Computed values

At the ωB97M-V without VV10//ωB97X-D3(BJ) level, gaseous SnHMe3 (name: hydridotrimethyltin) shows an electric dipole moment of 0.55 D. According to ωB97X-D3(BJ), gaseous S(OH)(OEt)⁺ (doublet, cation of: ethoxo(hydroxo)sulfur) has a Hirshfeld charge of the sulfur atom of 0.57 e, a Hirshfeld charge on the OH ligand of 0.15 e, a Hirshfeld group charge q(OEt) of 0.28 e, a S Hirshfeld spin population of 0.63, a Hirshfeld ρs(OH ligand) of 0.16 and a Hirshfeld spin population of the ethoxide ligand of 0.21. According to LDA on rescaled PBEsol geometries, the (6 -1 1) face of ruthenium aluminide [Pm-3m, #221] (unreconstructed, vicinal to Al-ended (100), lowest-energy edge termination in PBEsol at midway chemical potentials, whose least coordinated atom is Al with 6 neighbours, stoichiometric) (remark: not checked against measurements) has an E_vac − EF of 3.84 eV. According to LDA, polar orthorhombic (Pca21) HfO2 with Ca on 3.12% of the cation sites and compensating vacancies on 1.56% of the O sites ((111) film at -1% biaxial strain, one quasi-random Hf31CaO63 cell, single domain, axis 1 the long one and 3 along the polarization as counted from fluorite) (remark: not checked against measurements) has a C11 of 433 GPa, a C22 of 408 GPa, a C33 of 396 GPa, a C23 of 142 GPa, a C13 of 146 GPa and a C12 of 181 GPa. According to rev-vdW-DF2, SiCl(CH3)3 adsorbed on W(110) has a ΔZPE of adsorption of 0 eV, a net Bader charge of the adsorbate of -0.04 e, a change in work function due to adsorption of one adsorbate per 1.14 nm² of -1.15 eV and a highest harmonic vibrational frequency of the adsorbate of 3032 cm^-1. According to r2SCAN+rVV10, the reaction Si-F + NH3 → Si-NH2 + HF of one molecule with one Si-F bond in FSG dielectric (SiOF) with [F] = 7 at.% (Si36F8O68) (at one 1.58 Å bond picked for a low transition state, with the attacked Si bonded to F at 1.58, O at 1.60, O at 1.61 and O at 1.62 Å, and the leaving F to Si at 1.58 Å, the 2nd of 2 such, at the transition state) (remark: the glass is a bond-switching model; other bonds change too; the highest of 2 saddles) has an interatomic distance from the attacked Si center to the leaving-group F of 2.85 Å, a r(Si_attacked–N_molecule) of 1.77 Å, a N–H distance (N from the molecule, H the transferred atom) of 1.24 Å and a distance between the leaving F and the transferred H of 1.19 Å. At the r2SCAN ΔSCF on HSE06 geometries level, a Hf atom (bonded to 5 O at 2.05 to 2.23 Å and 1 Si at 2.75 Å; 2.0 Å from the defect's centre; 1.2 Å into the monoclinic HfO2 from the interface) at an O vacancy (charge -1; spin moment 1 μB; 0.5 Å into the monoclinic HfO2 from the interface) in a stack of monoclinic HfO2(001) on amorphous SiO2 (remark: atoms' shifts narrowly missed their lab check; one small model of the interface; the mean of any spin-split line; the frozen core made Hf's shifts 21% too large in test molecules) shows a Hf 4f chemical shift relative to the same atom in the absence of the defect of -1.98 eV. According to PBEsol on r2SCAN geometries, an Mg atom inserted into amorphous Ti37Al27C36 (largest interstitial voids as initial sites, relaxed, arithmetic mean over sites) (remark: the same calculation in r2SCAN missed its lab check; a learned potential made the glass; single hops understate the barrier to diffusion) has a lowest single-hop migration barrier of 1.18 eV and a formation energy of the saddle-point configuration of the lowest-barrier hop, with μ_Mg = E(bulk Mg) of 1.79 eV. According to r2SCAN+rVV10, a surface O atom (bonded to 3 In; 0.5 Å below the surface's top heavy atom; one of 6 alike) of bare bixbyite In2O3(111) has a minimum bond distance r_min(O–In) of 2.08 Å and a longest O–In bond length of 2.14 Å. According to r2SCAN+rVV10//rev-vdW-DF2, the reaction Mo(Cp)* + H* → Mo* + CpH* on Mo/Si-terminated tetragonal MoSi2(110) (remark: the same calculation in rev-vdW-DF2 missed its lab check; the saddle has no imaginary mode on a rigid slab; the saddle is only one stage's, and another may be higher; DFT didn't follow the whole path) has an activation energy relative to the separately adsorbed reactants of 2.44 eV. At the r2SCAN with semicore states level, an O atom (bonded to 3 In and 1 Ga at 2.05 to 2.42 Å) in a-InGaZnO (In:Ga:Zn = 4:1:1) (melt-quench model no. 3, without defects) (remark: such values missed their lab check; a learned potential made the glass) shows a NQCC C_Q for ¹⁷O of -2.65 MHz. According to r2SCAN, a P dopant on a Si site neighboring a C dopant on a Si site in low quartz (silicon dioxide) (charge state +1) has a net Bader charge of one oxygen atom located 4.8 Å from the centre of the defect of -1.62 e. According to r2SCAN, a Li dopant on a Ni site in MnP-type nickel monosilicide [Pnma, #62] (remark: not checked against measurements) has a relaxation volume of 2.9 Å^3, a slope of the defect formation energy versus biaxial strain in the (001) plane (tensile positive) of -39 meV/% and a strain derivative of the defect formation energy under uniaxial tension along [100] of -13 meV/%. According to r2SCAN+rVV10//rev-vdW-DF2, the cobalt (0001) surface with adsorbed AlCl (surface cell area 0.85 nm²) (remark: not checked against measurements; lies above a mixture of thinner and denser layers in rev-vdW-DF2) has an average binding energy per adsorbate at 3.5 per nm², with negative meaning bound of -3.06 eV. According to transition-state theory on r2SCAN+rVV10, the reaction [CH3O3S]* + MoCl5 → Cl* + [CH3O3S]MoCl4 at a full inhibitor layer of methanesulfonic acid (bound by MeSO3H + OH* → CH3SO3* + H2O; 3.6 per nm²) on amorphous Al2O3 surface with an OH density of 7.2 nm⁻² (cell footprint 1.11 nm², gas pressure set to 10 Pa) (remark: not checked against measurements; from a constrained structure, not a true saddle; in the adsorbed product the ligand only bridges to the surface; one patch of a glass that a learned potential made; the slab has a lower form; the true top may be higher; with estimated vibrations) has a log10(net TOF / s⁻¹) at 250 °C, without competing reactions of -5.3, a log10(net TOF / s⁻¹) at 400 °C, without competing reactions of -4.7 and a log10(net TOF / s⁻¹) at 550 °C, without competing reactions of -4.2. According to HSE06, V3B4 [Immm, #71] (remark: not checked against measurements) has a ballistic-limit conductance per cross-sectional area, current crossing the (001) plane of 0.690 ×10¹⁵ S/m², a ballistic-limit conductance per cross-sectional area, current crossing the (100) plane of 0.843 ×10¹⁵ S/m², a ballistic-limit conductance per cross-sectional area, current crossing the (010) plane of 0.749 ×10¹⁵ S/m², a ballistic-limit conductance per cross-sectional area, current crossing the (110) plane of 0.763 ×10¹⁵ S/m², a ballistic-limit conductance per cross-sectional area, current crossing the (101) plane of 0.837 ×10¹⁵ S/m² and a ballistic-limit conductance per cross-sectional area, current crossing the (011) plane of 0.745 ×10¹⁵ S/m².